* wurtzite GaN (P6_3mc), Cu substitutional on Ga (CuGa), charge 0, spin 1, about Cs symmetry, nucleus: Ga with 4 N at 1.94 to 1.96 Å, 3.18 Å from the atom with the most spin: PBEsol on HSE06 geometries (remark: the isotropic part lacks core polarization) isotropic hyperfine parameter a(⁶⁹Ga) -12.8 MHz, ⁶⁹Ga anisotropic hyperfine parameter b (A∥ = a + 2b) 1.83 MHz